Calculated properties

formula & space group & system & theory & energy of formation [eV/atom] & observed \\
\hline
YbClF & P4/nmm & - & PBE0 & -3.25 & - \\
trigonal hafnium tin sulfide (Hf$_2$SnS$_6$) & P$\bar{3}$m1 & spin-restricted & PBE & -1.18 & - \\
Mn₃PbN & Pm3̄m & - & r2SCAN & -0.22 & - \\
tetragonal Mg$_9$S$_8$F$_2$ & P$\bar{4}$m2 & - & PBE & -1.73 & - \\
Cs$_{2}$ZnSi$_{2}$P$_{4}$ & C222 & - & r2SCAN+rVV10 & -0.35 & - \\
cubic cobalt chromium silicide (Co$_2$CrSi) & Fm$\bar{3}$m & - & PBE & -0.31 & - \\
trigonal radium strontium phosphide (Ra$_2$SrP$_2$) & P$\bar{3}$m1 & - & HSEsol & -0.94 & - \\
monoclinic Cs$_4$Pb$_5$ intermetallic & P2$_1$ & - & r2SCAN & -0.34 & - \\
hexagonal Zr$_6$NiSn$_2$ intermetallic & P$\bar{6}$2m & spin-restricted & r2SCAN & -0.48 & - \\
tetragonal TiPd$_2$Al$_3$ intermetallic & P4/mmm & - & r2SCAN & -0.75 & - \\
trigonal Cd$_3$PCl$_3$ & P$\bar{3}$m1 & - & PBE & -0.79 & - \\
NbNiOs2 & P4/mmm & - & r2SCAN & -0.16 & - \\
trigonal potassium sodium chromium oxide (KNaCrO$_4$) & P$\bar{3}$ & - & r2SCAN & -2.08 & - \\
rhombohedral potassium tantalum oxide (KTaO$_2$) & R$\bar{3}$m & - & r2SCAN+rVV10 & -2.34 & - \\
rhombohedral ordered Rb$_{0.5}$K$_{0.5}$Br & R$\bar{3}$m & - & r2SCAN+rVV10 & -1.98 & - \\
triclinic Na$_3$B$_5$O$_9$ & P1 & - & r2SCAN & -2.46 & - \\
Cs3Zn2F7 & I4/mmm & - & r2SCAN+rVV10 & -2.86 & - \\
CrNbTcO6 & P42nm & - & r2SCAN+U & -2.41 & - \\
rhombohedral copper magnesium oxide (Cu$_2$MgO$_4$) & R$\bar{3}$m & - & r2SCAN & -1.12 & - \\
orthorhombic HfPtAl intermetallic & Pnma & - & PBE & -1.00 & - \\
tetragonal strontium cobalt beryllium silicide (SrCo$_2$BeSi) & P4/nmm & - & r2SCAN & -0.04 & - \\
tetragonal cesium lithium zinc sulfide (CsLiZnS$_2$) & P4$_2$22 & - & r2SCAN+rVV10 & -1.36 & - \\
trigonal potassium gold antimonide (K$_2$Au$_3$Sb$_2$) & P3m1 & - & r2SCAN+rVV10 & -0.31 & - \\
hexagonal tungsten cobalt phosphide (WCoP$_2$) & P6$_3$/mmc & - & PBE & -0.54 & - \\
orthorhombic manganese monouranate & Imma & - & r2SCAN+U & -2.99 & - \\
orthorhombic BiCs$_2$OF$_3$ & Pmc2$_1$ & - & r2SCAN & -2.39 & - \\
orthorhombic ferric fluoride & Cmcm & - & r2SCAN+U & -2.54 & FeF3 (R-3c): formation enthalpy = -1042 kJ/mol (298 K) \\
HoAu3 & Pm-3m & - & PBE & -0.57 & - \\
Cs2CuHgO3 & Imma & - & r2SCAN & -0.95 & - \\
orthorhombic copper indium titanium oxide (CuIn$_2$TiO$_6$) & Pmmn & - & r2SCAN+U & -2.11 & - \\
ScTa4WPt2 & P-4m2 & - & PBE & -0.36 & - \\
tetragonal copper magnesium iodide (Cu$_2$MgI$_4$) & I$\bar{4}$2m & - & r2SCAN+rVV10 & -0.58 & - \\